Simulation summary

alpha-Al2O3 (R-3c), interstitial Co, in the lowest form on its migration path by DFT (r2SCAN) (remark: not checked against measurements) → ΔV_rel (q = +3, EF = EV) 13.0 Å³, relaxation volume at charge +3, Fermi level at the bottom of the conduction band 36.8 Å³
bare monoclinic HfO2(001), O atom (bonded to C, and to 2 Hf of the surface) of intact adsorbed hexafluoroacetylacetone (enol), coverage 0.95 per nm² by HSE06 ΔSCF on r²SCAN+rVV10 geometries (remark: its lab check passed, but had no case like this; the surface is metastable, as it has a lower form; at best metastable, as a reacted form is lower; a bond of the surface opens) → binding energy Eb of the oxygen 1s level with respect to the vacuum level of the surface without adsorbates (calibrated to one measured line) 537.93 eV, O 1s binding energy shift relative to the substrate peak 1.89 eV
wurtzite AlN (P63mc), interstitial Cl by hybrid DFT (HSE06) (remark: a lower state may be missing; a charge may not be stable; a further charge may be stable; this method missed its lab check) → max. stable charge state q 1 e
bilayer of WSiGeN4 (N-Si-N-W-N-Ge-N from the bottom) on WSiGeN4 (N-Ge-N-W-N-Si-N from the bottom) sliding from AbBcBbA BcCaCcB to AbBcBbA CaAbAaC stacking, bottom-up stacking notation, uppercase anions by HSE06-D3(BJ) on r²SCAN+rVV10 geometries (remark: not checked against measurements) → electrostatic potential step change (top − bottom, in vacuum) -304.6 mV, reversible 2D polarisation P⊥ (half the absolute change in perpendicular dipole moment per unit area) 1.349 pC/m
dissociation of AlH(CH3)2* into Al(CH3)2* and H* on the Al-terminated θ-CuAl2(001) surface precovered with 9.6 Cl atoms/nm², in-plane cell area 1.46 nm² by harmonic transition-state theory on rev-vdW-DF2 (remark: this method missed its lab check on clean surfaces' barriers; the layer has a lower arrangement that the search missed; the surface itself rearranges; the layer rearranges into a higher form than its reference, and a lower one may exist; may include a further rebuilding of the surface; any barrier to entering the layer is left out) → log10 of the reactive sticking probability at 300 °C, assuming no blocking by the layer 0.0
a-GeO2, one N2 molecule, at one cell's bottleneck, in a ring of 7 Ge and 7 O atoms, centred 2.38 Å from the nearest atom of the undisturbed glass, closest contact N to O 2.70 Å by rev-vdW-DF2 on r²SCAN+rVV10 geometries (remark: not checked against measurements; a learned potential made the glass) → Ea for permeation (highest transition state on the easiest route through the glass vs. the free gas) 0.58 eV, energy barrier for diffusion along the easiest path through the glass (highest point minus lowest-energy site) 0.83 eV
4H-SiC (P63mc), Ti on Si's site next to interstitial C, 4H polytype, charge -1, Cs symmetry, local vibrational mode: the highest of 3, an asymmetric C-C-Si stretch by DFT (r2SCAN) → harmonic isotopic shift Δν relative to ¹²C on ¹³C labeling of the defect's C atom -35.7 cm⁻¹, harmonic frequency shift on substituting ¹³C for ¹²C at a neighbouring site 1.38 Å from the defect C atom -18.9 cm⁻¹
amorphous In-Ga-Zn oxide (In:Ga:Zn = 3:1:2), O atom (neighbours In at 2.09 Å (which has 6 O), Zn at 2.15 Å (5 O), In at 2.21 Å (6 O), In at 2.29 Å (6 O)), defect-free, quenched sample 7, 1 eV broadening, energy scale calibrated to ZnO's measured peak by r²SCAN with a full core hole (remark: such values missed their lab check; a learned potential made the glass) → O K-edge onset energy (σ = 0.25 Mb) 531.42 eV, spectral centroid Ec of the oxygen K-edge absorption in the range 528 to 548 eV 538.22 eV, O K-edge XANES peak energy (peak 1 of 2) 533.6 eV, energy position of oxygen K-edge XANES peak 2 of 2 537.8 eV
substitutional F at the O site in a-InGaZnO with In:Ga:Zn = 1:1:2, EF = EC, with ½F2 and ½O2 as reference states by DFT (r2SCAN) (remark: a learned potential made the glass; not checked against measurements) → standard deviation of the defect formation energy across sites (q = +1) 0.29 eV
germanium dangling bond with two Si back-bonds and one Ge back-bond near the SiO2/Si0.25Ge0.75(001) interface, Si0.25Ge0.75 relaxed, 1.4 Å into the Si0.25Ge0.75 from interface 1, total charge 0, reaction: Ge• + NH3 → Ge-NH2 + H by r²SCAN+rVV10 (remark: one path at one site in one model; the released atom ends up bonded, not free; an end point may not be fully relaxed; the path dips below its start; the products have a lower arrangement; not checked against measurements) → EFS − EIS 0.84 eV
purple plague (Fm-3m), scandium atom occupying an aluminum lattice site (Sc(Al)) by DFT (r2SCAN) → QTAIM atomic charge q(Sc) 1.63 e, local magnetic moment on Sc 0 μB, relaxation volume 8.6 Å³, d_min(Sc-Au) 2.68 angstrom, d_min(Sc-Al) 3.05 angstrom
OsSi (Pm-3m), free-standing 1.78 nm thick (111) film, 21 atomic layers, both faces Si-terminated by DFT (r2SCAN) → electronic density of states at the Fermi energy, N(EF) 0.168 states/(eV atom)
cyclo[CH2CH2CH2CH2CH2CH2] adsorbed on Pt(111) by optB88-vdW//rev-vdW-DF2 (remark: the same calculation in rev-vdW-DF2 missed its lab check on binding energies) → Gibbs free energy change on adsorption (harmonic) at 200 °C and 10 Pa 0.22 eV, Gibbs free energy change on adsorption (harmonic) at 300 °C and 10 Pa 0.45 eV, Gibbs free energy change on adsorption (harmonic) at 400 °C and 10 Pa 0.68 eV
amorphous Ga-Zn oxide (Ga:Zn = 2:1), Ga atom (with a share of the trapped electrons; neighbours O at 1.88, 1.90 and 1.93 Å; nearest metal Ga at 2.59 Å; 1.49 Å from the defect) at an O vacancy with one H 2.8 Å away (charge -1; as H on metal; the missing O was bonded to 2 Ga and 1 Zn; the metals nearest to the vacant site are Ga at 1.5 Å, Ga at 1.5 Å, Zn at 2.6 Å, Ga at 3.5 Å and Zn at 3.5 Å) by HSE06 ΔSCF on r²SCAN geometries (remark: not checked against measurements; a learned potential made the glass; metals trap two of the electrons; without the cell's charged background, about 0.2 eV higher per unit of positive charge) → Ga 2p BE shift vs. mean Ga BE of the defect-free film -0.43 eV
a-GeSe, reaction Ge-Ge + H2S → Ge-SH + H-Ge of one molecule with one Ge-Ge bond, one 2.6 Å bond screened for low saddle-point energy, nearest neighbours 2 Se plus 1 Ge for the attacked Ge and 2 Se plus 2 Ge for the leaving Ge, whose remaining bonds lie 103°, 110° and 127° from this one by transition-state theory on r²SCAN+rVV10 (remark: not checked against measurements; a learned potential made the glass; other bonds change too; may be several orders of magnitude too high; includes a lasting rearrangement of the glass; no tunnelling or back reaction) → reaction rate per bond at 25 °C in equilibrium with a gas reservoir at 1 bar (log10 of the value in s⁻¹) -9.7
bare (110)-oriented Mo, band of the antisymmetric Mo-O stretch of O bonded to three Mo (the higher in wavenumber of 2 such; one mode per cell) at the reacting site after the step OH* → O* + H* (earlier: OH is adsorbed alone), in-plane cell area of 1.1 nm² by DFT-PBEsol (remark: such values missed their lab check in r2SCAN+rVV10; the product may have lower forms) → vibrational frequency in the harmonic approximation 411 cm⁻¹
a shorted capacitor of wurtzite Al0.67Sc0.33N (0001) between Pt(111) electrodes, 8 cation planes thick, ordered alloy with zigzag chains of the rarer cation, fcc Pt strained to fit the film, abrupt single-domain model, with Ta in place of the metal of the electrode's first plane at its top interface, polarized away from the top interface, planes counted from the interface that the polarization points away from by r²SCAN+rVV10 (remark: not checked against measurements; an electrode reconstructed) → local density of states at the Fermi energy in cation plane 1 0.041 per eV per cation, local density of states at the Fermi energy in cation plane 2 0.0052 per eV per cation, local density of states at the Fermi energy in cation plane 3 0.00051 per eV per cation, local density of states at the Fermi energy in cation plane 4 6.8e-05 per eV per cation, local density of states at the Fermi energy in cation plane 5 0.00023 per eV per cation, local density of states at the Fermi energy in cation plane 6 0.00056 per eV per cation
silicon, chlorine interstitial adjacent to a substitutional selenium impurity (Cl(i)–Se(Si)), charge 0, spin 1/2, about Cs symmetry, nucleus: Si with 1 Cl at 2.06 Å and 3 Si at 2.32 to 2.33 Å, 4.76 Å from the atom with the most spin by DD-PBE0 on HSE06 geometries (remark: probably depends on the cell's size; sensitive to the k-mesh; the isotropic part lacks core polarization) → A_iso(²⁹Si) -17.3 MHz, A_dip(²⁹Si) (A∥ = A_iso + 2A_dip) -1.07 MHz
GaAs (F-43m) at 6.25% Hg occupancy of the Ga site (1.4×10²¹ Hg atoms per cm³), non-SOC calculation, ordered array of neutral impurities, host at its undoped r2SCAN lattice constants by HSE06 on r²SCAN geometries (remark: not checked against measurements) → L-valley offset from the conduction band edge in the undoped material 0.414 eV, change from undoped to doped in the band-edge-referenced energy of the L conduction valley 0.022 eV
GaAs (F-43m) at a substitutional Ca doping level of 6.9×10²⁰ cm⁻³ (Ga-site dopant fraction x = 3.12%), non-SOC calculation, ordered array of neutral impurities, host at its undoped r2SCAN lattice constants by TASK on r²SCAN geometries (remark: the same calculation in HSE06 missed its lab check) → calculated doping-induced band gap change between the host-like band edges -0.033 eV
Mn substituting for Mo at the coincidence interface of tetragonal MoSi2(110) with Si-terminated 3C-SiC(111), substituting for Mo 1.3 Å from the interface plane, one solute atom per 0.71 nm², matched at 4:9 surface cells, rotated by 0.1°, SiC strained by -2% and -2.3% by DFT (r2SCAN) (remark: not checked against measurements; an idealized interface, with no sites tried inside the SiC) → segregation energy from substitutional solution in the MoSi2 bulk (negative when the solute is bound) -0.82 eV
amorphous Ga2O3, O atom (bonded to 3 Ga; 3.68 Å from the defect) at interstitial H (charge -1; as H on metal; nearest metals Ga at 1.6 Å, Ga at 2.0 Å, Ga at 2.7 Å, Ga at 2.9 Å and Ga at 2.9 Å) by DFT (r2SCAN) (remark: not checked against measurements; a learned potential made the glass; usually not the lowest form at this charge; without the cell's charged background, about 0.2 eV higher per unit of positive charge; with the core hole its sign may differ) → O 1s binding energy shift in the initial-state approximation, relative to the O mean in the pristine film 0.03 eV, initial-state chemical shift of the O 1s XPS binding energy from the same atom's defect-free value -0.13 eV
cleavage of the Ge–Ge bond in GeH2(GeH3)-GeH3 (Ge cluster model) by F⁻ in aqueous solution, microsolvated by 4 additional H2O, c(etchant) = 1 mol/L, direct path without an adduct by r²SCAN-D4/SMD//B3LYP-D4 (remark: this method missed its lab check; ωB97M-V's barriers for Ge and SiGe are far above those from measured etch rates) → effective activation Gibbs energy at 25 °C (maximum rise above the lowest preceding minimum, reactants included) 144.7 kJ/mol, log10 of the Eyring rate constant per bond (s⁻¹) at 25 °C and 1 M etchant -12.6
amorphous indium zinc oxide with an atomic In:Zn ratio of 1:3, O atom (of a hydroxyl; neighbours Zn at 1.97 Å (which has 4 O), Zn at 2.07 Å (4 O), In at 2.27 Å (5 O); H at 0.969 Å; 0.97 Å from the defect) at interstitial H (charge +1; as a hydroxyl; nearest metals Zn at 2.4 Å, Zn at 2.5 Å, Zn at 2.7 Å, In at 2.8 Å and Zn at 3.0 Å), broadening of 1 eV, energy axis shifted so the ZnO peak matches experiment by r²SCAN with a full core hole (remark: such values missed their lab check; a learned potential made the glass) → O K-edge onset energy (σ = 0.25 Mb) 533.43 eV, spectral centroid Ec of the oxygen K-edge absorption in the range 528 to 548 eV 539.32 eV, O K-edge XANES peak energy (peak 1 of 3) 535.8 eV, energy position of oxygen K-edge XANES peak 2 of 3 538.5 eV, O K-edge XAS peak energy E_peak (3rd of 3) 545.0 eV
diffusion of the pair of substitutional B and a vacancy on Si sites along the (011) twin boundary in C54 TiSi2, with a the shortest axis and c the longest by DFT (r2SCAN) (remark: not checked against measurements) → [100] migration barrier 1.21 eV, [01-1] migration barrier 0.88 eV, excess migration barrier over bulk for the easiest direction -0.09 eV, migration barrier in the easiest direction minus the bulk's, plus the segregation energy -0.44 eV
molybdenum mononitride (Pnma), iridium diffusion via vacancies, substituting for Mo, with an Mo vacancy partner, cell setting b < c < a by DFT (r2SCAN) → Bader charge on Ir in the most stable configuration 0.75 e, magnetic moment of Ir in the lowest-energy state 0 μB, ground-state relaxation volume -4.6 Å³, nearest iridium-nitrogen separation in the lowest-energy state 2.05 angstrom
adsorbate-free hexagonal La2O3(0001), Si atom (in SiH3; bonded to 3 H, and to 2 La of the surface) of reacted Si2H6 (split into SiH3 (on O) and SiH3 (on La)), surface coverage 0.83 nm⁻² by HSE06 ΔSCF on r²SCAN+rVV10 geometries (remark: its lab check passed, but had no case like this; other products may be lower; a little less sure, as it converged slowly) → binding energy Eb of the silicon 2p3/2 level with respect to the vacuum level of the surface without adsorbates (calibrated to one measured line) 103.83 eV
h-BN (P63/mmc), Mg on B's site next to O on N's site, at the measured lattice, charge -1, spin 1/2, about Cs symmetry, nucleus: N with 3 B at 1.44 to 1.51 Å and 1 Mg at 2.29 Å, 1.51 Å from the atom with the most spin by hybrid DFT (HSE06) → isotropic hyperfine parameter A_iso of ¹⁴N 19.0 MHz, ¹⁴N dipolar HFCC A_dip (A∥ = A_iso + 2A_dip) 2.04 MHz, atomic spin population (Voronoi partitioning) 0.046 electrons, integrated s spin density inside the atomic PAW sphere 0.006 electrons, spin-up minus spin-down p occupation in the atom's PAW sphere 0.017 electrons
tungsten carbide (P-6m2), free-standing (0001) nanofilm (thickness 1.28 nm), 9-atomic-layer slab, W termination on both surfaces, ordered H overlayer adsorbed on the upper one at a coverage of 6.8 atoms/nm² by RPBE on rescaled r²SCAN geometries (remark: this method missed its lab check on elements' work functions) → work function Φ averaged over both faces 4.50 eV
amorphous indium gallium oxide with an atomic In:Ga ratio of 1:2, Ga atom (bonded to 5 O at 1.88 to 2.02 Å) (the higher in coupling of 2 such), defect-free, melt-quenched sample 5 by DFT (r2SCAN) (remark: such values missed their lab check; a learned potential made the glass) → nuclear quadrupole coupling constant C_Q of ⁷¹Ga 15.7 MHz, quadrupolar asymmetry 0.45
parallel heterobilayer of MgCl2 on PtSe2 with AbC AbC stacking, stacking notation starts at the bottom, capitals mark anions, common in-plane lattice imposed on the layers by HSE06 on r²SCAN+rVV10 geometries (remark: not checked against measurements) → vacuum-aligned VBM at Γ (upper-side vacuum) -5.862 eV, layer 1 contribution to the VBM (layers counted from the bottom) 100 %, layer 2 contribution to the VBM (layers counted from the bottom) 0.00 %, lowest conduction-band energy referred to the vacuum above (at 0.44 of the way from the zone centre to M) -3.958 eV, CBM weight on layer 1 from the bottom 99 %, CBM weight on layer 2 from the bottom 1 %
alpha-cristobalite SiO2 (101) surface, single silanol coverage 4.9 /nm², reaction O-Ge(OMe)3* + Sb(SiMe3)3 → O-Ge(OMe)2(Sb(SiMe3)2)* + SiMe3(OMe) (ligand swap with a co-reactant; following O-H* + Ge(OMe)4 → O-Ge(OMe)3* + MeOH; the grafted Ge is bonded to one O of the surface), A = 1.63 nm² per surface cell by r²SCAN+rVV10 → length of the newly formed Ge-Sb bond in the product 2.59 angstrom